We ran r2SCAN on MgRuIn (space group Cmcm) and found that its average partial charge on magnesium by Bader partitioning is 1.56 e, its average partial charge on ruthenium by Bader partitioning is -1.43 e and its average partial charge on indium by Bader partitioning is -0.13 e.

When PdScZn$_2$ (space group Cmcm) is calculated with r2SCAN, the average partial charge on scandium by Bader partitioning is 1.59 e, the average partial charge on palladium by Bader partitioning is -1.22 e and the average partial charge on zinc by Bader partitioning is -0.19 e.

When CaPd2Ge (space group Cmcm) is calculated with r2SCAN, the average partial charge on calcium by Bader partitioning is 1.40 e, the average partial charge on palladium by Bader partitioning is -0.69 e and the average partial charge on germanium by Bader partitioning is -0.02 e.

When murchisite (Cr$_5$S$_6$) (space group P-31c) is calculated with r2SCAN, the average partial charge on chromium by Bader partitioning is 1.29 e and the average partial charge on sulfur by Bader partitioning is -1.08 e.

When Ba$_3$NbOP$_3$ (space group Pnma) is calculated with r2SCAN+rVV10, the average partial charge on barium by Bader partitioning is 1.42 e, the average partial charge on niobium by Bader partitioning is 1.73 e, the average partial charge on phosphorus by Bader partitioning is -1.57 e and the average partial charge on oxygen by Bader partitioning is -1.28 e.

We ran r2SCAN on Ce3Pr2NdN6 (space group C2/m) and found that its average partial charge on cerium by Bader partitioning is 1.84 e, its average partial charge on praseodymium by Bader partitioning is 1.73 e, its average partial charge on neodymium by Bader partitioning is 1.74 e and its average partial charge on nitrogen by Bader partitioning is -1.79 e.

When Ag$_6$YZr (space group Pmm2) is calculated with r2SCAN, the average partial charge on yttrium by Bader partitioning is 1.73 e, the average partial charge on zirconium by Bader partitioning is 1.60 e and the average partial charge on silver by Bader partitioning is -0.56 e.

We ran r2SCAN on IrNi$_7$ (space group Fm-3m) and found that its average partial charge on nickel by Bader partitioning is 0.09 e and its average partial charge on iridium by Bader partitioning is -0.61 e.

We ran r2SCAN on Lu$_2$O$_{12}$W$_3$ (space group C2/c) and found that its average partial charge on lutetium by Bader partitioning is 2.32 e, its average partial charge on tungsten by Bader partitioning is 3.04 e and its average partial charge on oxygen by Bader partitioning is -1.15 e.

We ran r2SCAN on La3Mg2Ge4 (space group C2/m) and found that its average partial charge on lanthanum by Bader partitioning is 1.38 e, its average partial charge on magnesium by Bader partitioning is 1.50 e and its average partial charge on germanium by Bader partitioning is -1.79 e.

We ran r2SCAN+U on ClCuLaNb$_2$O$_7$ (space group Pbam) and found that its average partial charge on lanthanum by Bader partitioning is 2.18 e, its average partial charge on copper by Bader partitioning is 1.19 e, its average partial charge on niobium by Bader partitioning is 2.86 e, its average partial charge on oxygen by Bader partitioning is -1.22 e and its average partial charge on chlorine by Bader partitioning is -0.57 e.

When As$_4$CoMn$_3$ (space group P2/m) is calculated with r2SCAN, the average partial charge on manganese by Bader partitioning is 0.88 e, the average partial charge on cobalt by Bader partitioning is 0.29 e and the average partial charge on arsenic by Bader partitioning is -0.73 e.

We ran r2SCAN+rVV10 on AsK$_3$S$_4$ (space group Pnma) and found that its average partial charge on potassium by Bader partitioning is 0.83 e, its average partial charge on arsenic by Bader partitioning is 1.20 e and its average partial charge on sulfur by Bader partitioning is -0.92 e.

When Ga$_2$Sc$_2$Sn (space group P4/mbm) is calculated with r2SCAN, the average partial charge on scandium by Bader partitioning is 1.46 e, the average partial charge on gallium by Bader partitioning is -1.14 e and the average partial charge on tin by Bader partitioning is -0.65 e.

When Cl$_3$Cs$_6$HI$_2$ (space group C2/m) is calculated with r2SCAN+rVV10, the average partial charge on cesium by Bader partitioning is 0.83 e, the average partial charge on hydrogen by Bader partitioning is -0.79 e, the average partial charge on iodine by Bader partitioning is -0.80 e and the average partial charge on chlorine by Bader partitioning is -0.86 e.

When Ag$_5$CuMg$_2$ (space group Pbam) is calculated with r2SCAN, the average partial charge on magnesium by Bader partitioning is 1.57 e, the average partial charge on copper by Bader partitioning is -0.29 e and the average partial charge on silver by Bader partitioning is -0.57 e.